- the gas-phase dissociative ionization e⁻ + WCl5(OMe2) → WCl4(OMe2)⁺ + Cl + 2 e⁻: PBE0-D3(BJ)//ωB97X-D3(BJ) (remark: not checked against measurements) thermochemical onset at 0 K 10.16 eV
- gaseous Ga(NMe3)⁺, singlet, cation of: (trimethylamine)gallium: ωB97X-D3(BJ) Ga Hirshfeld charge 0.55 e, Hirshfeld charge on the trimethylamine ligand 0.44 e